[r²SCAN] amorphous In-Ga-Zn oxide (In:Ga:Zn = 2:3:1), Ga atom (bonded to 4 O; 3.17 Å from the defect) at an O vacancy (charge +2; the missing O was bonded to 1 In and 2 Ga; nearest metals Ga at 2.3 Å, Ga at 2.4 Å, In at 2.6 Å, Zn at 2.8 Å and Ga at 3.1 Å) (remark: such values missed their lab check; a learned potential made the glass; includes a lasting rearrangement of the glass): ⁷¹Ga quadrupole coupling C_Q (eQV_zz/h) = 19.2 MHz, quadrupolar asymmetry = 0.26
[r²SCAN] low-density amorphous InGaZnO₄ (5.53 g/cm³), Ga atom (bonded to 4 O; 3.36 Å from the defect) at an O vacancy (charge 0; the missing O was bonded to 2 In and 2 Ga; nearest metals Ga at 1.8 Å, In at 1.9 Å, Ga at 2.4 Å, In at 2.6 Å and Ga at 3.4 Å) (remark: such values missed their lab check; a learned potential made the glass): ⁷¹Ga quadrupole coupling C_Q (eQV_zz/h) = -19.2 MHz, quadrupolar asymmetry = 0.26
[HSE06 on r2SCAN geometries] Ga-Zn-O in the amorphous phase (Ga:Zn at. ratio 1:1), Ga atom (bonded to 5 O; 3.37 Å from the defect) at an O vacancy (charge 0; the missing O was bonded to 1 Ga and 3 Zn; nearest metals Zn at 1.6 Å, Ga at 1.6 Å, Zn at 1.8 Å, Ga at 3.0 Å and Zn at 3.0 Å) (remark: such values missed their lab check; a learned potential made the glass): ⁷¹Ga quadrupole coupling C_Q (eQV_zz/h) = 11.3 MHz
[r²SCAN] Ga-Zn-O in the amorphous phase (Ga:Zn at. ratio 5:1), Ga atom (bonded to 4 O; to 5 O without the defect; 1.93 Å from the defect) at an O vacancy (charge +2; the missing O was bonded to 3 Ga; nearest metals Ga at 1.8 Å, Ga at 1.9 Å, Ga at 2.6 Å, Ga at 3.2 Å and Ga at 3.3 Å) (remark: such values missed their lab check; a learned potential made the glass; includes a lasting rearrangement of the glass): ⁷¹Ga quadrupole coupling C_Q (eQV_zz/h) = 17.4 MHz, quadrupolar asymmetry = 0.81